Simulation summary

ordered PbTe0.5Se0.5 (Pmma)
functional: PET-OMAD-S (machine-learned potential)
energy of mixing from PbTe and PbSe in the Cmcm structure: 28.71 meV/atom

ordered PbTe0.25Se0.75 (C2/m)
functional: GFN1-xTB (tight binding)
remark: doubtful: the cell and its end members may not have kept one structure
energy of mixing from PbTe and PbSe in the Cmcm structure: 0.923 meV/atom